compound & symmetry & system & method & remark & local p-channel spin population (PAW-sphere projection) [electrons] \\
\hline
wurtzite AlN & #186 & scandium–nitrogen complex (Sc$_{Al}$–N$_{i}$), charge +2, spin 1/2, about Cs symmetry, nucleus: N with 4 Al at 1.83 to 1.91 Å, 2.91 Å from the atom with the most spin, mean of 2 alike & HSE06 & - & 0.007 \\
monoclinic HfO2 & P21/c & In on Hf's site next to N on O's site, charge -1, spin 1/2, on the O site with 3 Hf at a mean 2.08 Å, about C1 symmetry, nucleus: O with 4 Hf at 2.13 to 2.25 Å, 2.94 Å from the atom with the most spin & HSE06 & this charge is never the stable one & 0.011 \\
m-ZrO$_{2}$ & - & scandium dopant on a zirconium site (Sc$_{Zr}$), charge 0, spin 1/2, about C1 symmetry, nucleus: O with 2 Zr at 2.17 to 2.26 Å and 1 Sc at 2.20 Å, with the most spin & HSE06 & a lower, rearranged state exists & 0.669 \\
HfZrO$_{4}$ & #7 & aluminum–fluorine complex (Al$_{Zr}$–F$_{O}$), polar orthorhombic phase, Hf and Zr in alternate (001) planes, charge -1, spin 1/2, on the O site with 1 Hf and 2 Zr at a mean 2.11 Å, about C1 symmetry, nucleus: O with 2 Zr at 2.11 to 2.31 Å and 2 Hf at 2.13 to 2.18 Å, 2.31 Å from the atom with the most spin & HSE06 & - & 0.022 \\
zircon-type ZrSiO$_{4}$ & - & yttrium–yttrium complex (Y$_{Zr}$–Y$_{Zr}$), charge -1, spin 1/2, about Cs symmetry, nucleus: O with 1 Si at 1.62 Å, 1 Zr at 2.11 Å and 1 Y at 2.39 Å, 2.85 Å from the atom with the most spin, mean of 2 alike & HSE06 & - & 0.021 \\
α-Al$_{2}$O$_{3}$ & #167 & magnesium–nitrogen complex (Mg$_{Al}$–N$_{O}$), charge +3, spin 1/2, about C1 symmetry, nucleus: N with 2 O at 1.34 to 1.35 Å and 1 Mg at 2.11 Å, part of the defect and with the most spin & HSE06 & - & 0.480 \\
cubic Y$_{2}$O$_{3}$ & - & aluminum dopant on an yttrium site (Al$_{Y}$), charge -1, spin 1/2, on the Y site with 6 O at a mean 2.28 Å, about C1 symmetry, nucleus: O with 4 Y at 2.21 to 2.37 Å, 2.37 Å from the atom with the most spin & HSE06 & - & 0.011 \\
beta-Ga$_{2}$O$_{3}$ & #12 & iron–magnesium complex (Fe$_{Ga}$–Mg$_{Ga}$), charge +1, spin 3/2, on the Ga site with 6 O at a mean 2.00 Å and the Ga site with 6 O at a mean 2.00 Å, about C1 symmetry, nucleus: O with 1 Fe at 1.83 Å and 2 Ga at 1.91 to 2.05 Å, 1.83 Å from the atom with the most spin & HSE06 & the ground state is unsure & 0.026 \\
alpha-quartz GeO$_{2}$ & #152 & hafnium–vacancy complex (Hf$_{Ge}$–V$_{O}$), charge +1, spin 1/2, about C1 symmetry, nucleus: O with 2 Ge at 1.74 to 1.75 Å, 3.36 Å from the atom with the most spin & HSE06 & this charge is never the stable one & 0.003 \\
B1 MgO & - & gallium–scandium complex (Ga$_{Mg}$–Sc$_{Mg}$), charge +1, spin 1/2, about C2v symmetry, nucleus: O with 4 Mg at 2.02 to 2.14 Å and 1 Sc at 2.10 Å, 2.36 Å from the atom with the most spin, mean of 2 alike & HSE06 & this charge is never the stable one & 0.063 \\
HfSiO4 & I41/amd & F on O's site next to N on O's site, charge +1, spin 1/2, about Cs symmetry, nucleus: O with 1 Si at 1.63 Å and 2 Hf at 2.10 to 2.32 Å, 2.96 Å from the atom with the most spin, mean of 2 alike & HSE06 & - & 0.009 \\
hexagonal GaN & - & phosphorus–beryllium complex (P$_{N}$–Be$_{i}$), charge +1, spin 1/2, about Cs symmetry, nucleus: N with 4 Ga at 1.93 to 1.95 Å, 2.89 Å from the atom with the most spin & HSE06 & this charge is never the stable one & 0.040 \\